Simulation summary

When Cd$_3$SSe$_2$ [P6$_3$mc] is calculated with r2SCAN, the theoretical smallest direct gap is 1.160 eV.
We ran PBEsol on CoSnO$_3$ [R$\bar{3}$] and found that its net moment is 0.60 μB/atom.
We ran LDA on a neutral Bi vacancy (11-fold site) in Mg8Pt2Bi3 [Cmmm] (26-atom cell) and found that its density of states within about 0.4 eV of the Fermi level is 0.341 states/eV per atom.
We ran LDA on RaCoO$_6$At [P312] and found that its theoretical band gap is 0.64 eV.
We ran r2SCAN on substitutional Cl on the Se site (ClSe) (site 3 of 3) in a sheet of ordered InSe$_{0.75}$S$_{0.25}$ (site fraction 1/12) (remark: doubtful) and found that its work function is 4.07 eV.
We ran HSE06 on substitutional Bi on the Sb site (BiSb) in CsKAgSb [P2$_1$/m] (site fraction 1/8) and found that its substitution energy is 0.28 eV.
When NiRe$_2$O$_8$ [P$\bar{3}$m1] is calculated with r²SCAN+rVV10, the theoretical widest gap near the Fermi level is 2.913 eV and the theoretical gap between filled and empty levels is 2.913 eV.
We ran r2SCAN on a neutral Co interstitial ($\mathrm{Co_{i}}$) in Sc$_3$CoAl$_5$ [Amm2] (calculated in a cell of 36 atoms) and found that its largest shift of a host atom is 0.406 Å.
When the Ga$_4$AlP$_4$As(1 0 0) surface [I$\bar{4}$m2] (film thickness 7.8 Å) is calculated with HSE06, the theoretical smallest direct gap is 2.333 eV.
When neutral Hf on the Zr site (HfZr) in Hf$_3$ZrSb$_2$As$_2$ [P3m1] (calculated in a cell of 32 atoms) is calculated with PBEsol, the density of states within about 0.4 eV of the Fermi level is 0.279 states/eV per atom.
We ran HSE12s on LaAu$_2$ [Imma] and found that its density of states within about 0.2 eV of the Fermi level is 0.648 states/eV per atom.
When Ge$_4$Si$_{27}$As [Cm] is calculated with PBEsol, the theoretical gap between filled and empty levels is 0.000 eV.
When the Y$_2$Rh$_2$Zn(0 1 0) surface [Immm] (film thickness 11.6 Å) is calculated with HISS, the density of states within about 0.2 eV of the Fermi level is 0.365 states/eV per atom.
We ran PET-OMAD-S (machine-learned potential) on substitutional Sn on the In site (SnIn) in La$_3$RhAg$_2$In$_3$ [P31m] (site fraction 1/9) and found that its substitution energy is -0.68 eV.
When substitutional Sb on the P site (SbP) (site 2 of 3) in Ga$_4$BP$_5$ [I$\bar{4}$m2] (site fraction 1/25) is calculated with HSE06, the theoretical widest gap near the Fermi level is 1.326 eV and the theoretical gap between filled and empty levels is 1.326 eV.
We ran rev-vdW-DF2 on a 2D form of 2H-WTe$_2$ [P6$_3$/mmc] (thickness of 2 layers) and found that its hole mass (harmonic mean over directions) is 0.422 m_e.